DFT (PBEsol) predicts that GeLi$_2$PbS$_4$ in I$\bar{4}$2m has a highest zone-centre vibration of the computed cell of 391.5 cm⁻¹.

PET-OMat-S (machine-learned potential) gives Cs4Ca2TeS3 in Cm a highest zone-centre vibration of the computed cell of 283.6 cm⁻¹ and an energy of mixing from Cs2CaTe2 and Cs2CaS2 in the Ibam structure of 4.480 meV/atom.

hybrid DFT (HSE06) predicts that Au2Al2Se3S in P1 has a highest zone-centre vibration of the computed cell of 409.2 cm⁻¹ and an energy of mixing from AuAlS2 and AuAlSe2 in the P2/c structure of 7.937 meV/atom.

DFT (r2SCAN) predicts that rock salt cadmium(II) sulfide in Fm$\bar{3}$m has a highest zone-centre vibration of the computed cell of 258.7 cm⁻¹.

rVV10 gives AuBrSe in P$\bar{1}$ a highest zone-centre vibration of the computed cell of 233.4 cm⁻¹.

DFT (r2SCAN) predicts that As$_3$N$_4$O$_4$Sb in P1 has a highest zone-centre vibration of the computed cell of 990.5 cm⁻¹ and an energy of mixing from SbNO and AsNO in the Cc structure of 1.391 meV/atom.

hybrid DFT (HSE06) gives CsLiCuAgBr4 in C2 a highest zone-centre vibration of the computed cell of 302.4 cm⁻¹ and an energy of mixing from CsLiCu2Br4 and CsLiAg2Br4 in the I222 structure of 0.922 meV/atom.

PET-OMat-S (machine-learned potential) gives Ag$_4$La in I4/mmm a highest zone-centre vibration of the computed cell of 183.9 cm⁻¹.

PET-OMAD-S (machine-learned potential) predicts that Ga$_2$Y in P6/mmm has a highest zone-centre vibration of the computed cell of 275.3 cm⁻¹.

DFT (PBEsol) predicts that Ge$_4$S$_3$Se$_2$Sn$_2$Te in Cm has a highest zone-centre vibration of the computed cell of 247.4 cm⁻¹.

DFT (PBEsol) gives BaF$_2$Sr in C2/m a highest zone-centre vibration of the computed cell of 280.8 cm⁻¹.

hybrid DFT (HSE06) predicts that Li2CdSnTe4 in I-4 has a highest zone-centre vibration of the computed cell of 313.1 cm⁻¹.

MACE-MPA-0 (machine-learned potential) predicts that InO$_2$Sc in C2/m has a highest zone-centre vibration of the computed cell of 487.7 cm⁻¹.

DFT (PBEsol) gives AgGa$_3$Li$_2$O$_6$ in C2/m a highest zone-centre vibration of the computed cell of 693.3 cm⁻¹.

MACE-MPA-0 (machine-learned potential) predicts that Ag2O in P42/mnm has a highest zone-centre vibration of the computed cell of 376.4 cm⁻¹.

MACE-MPA-0 (machine-learned potential) gives Hg$_2$MnS$_2$Se$_2$Zn in P1 (+3% (001) biaxial strain) a highest zone-centre vibration of the computed cell of 253.1 cm⁻¹, an energy relative to the unstrained cell of 10.86 meV/atom and a mean in-plane stress, positive in tension of 2.192 GPa.

PET-OMat-S (machine-learned potential) predicts that Br$_3$ClCsInRb$_2$ in Pm has a highest zone-centre vibration of the computed cell of 125.7 cm⁻¹ and an energy of mixing from CsRb2InBr4 and CsRb2InCl4 in the P2/m structure of 4.175 meV/atom.

PET-MAD-S 1.6 (machine-learned potential) predicts that FrRbCu2Te2 in C2/m has a highest zone-centre vibration of the computed cell of 176.4 cm⁻¹.

PET-MAD-S 1.6 (machine-learned potential) gives CuFrLiPo$_2$ in I$\bar{4}$m2 (remark: doubtful: it relaxed to a cell whose proportions differ from the given one's by over 8%) a highest zone-centre vibration of the computed cell of 374.7 cm⁻¹.

DFT (r2SCAN) gives BrCs$_2$F$_2$I in I4mm a highest zone-centre vibration of the computed cell of 263.4 cm⁻¹.

DFT (PBEsol) gives graphitic zinc(II) oxide a highest zone-centre vibration of the computed cell of 531.7 cm⁻¹.

rVV10 gives Ge2PtSe2S4 in Cm a highest zone-centre vibration of the computed cell of 323.3 cm⁻¹, an energy of mixing from Ge2PtS6 and Ge2PtSe6 in the C2/m structure of 13.32 meV/atom and a hole mass (harmonic mean over directions) of 0.565 m_e.

r²SCAN+D3(BJ) gives GaI$_2$InSe$_2$ in P1 a highest zone-centre vibration of the computed cell of 262.0 cm⁻¹ and an energy of mixing from GaSeI and InSeI in the C2/m structure of 11.68 meV/atom.

DFT (r2SCAN) predicts that Pb$_2$SSe$_2$Sn$_2$Te in Pm has a highest zone-centre vibration of the computed cell of 202.3 cm⁻¹ and an energy of mixing from PbSnSSe and PbSnTeSe in the P21/m structure of 13.12 meV/atom.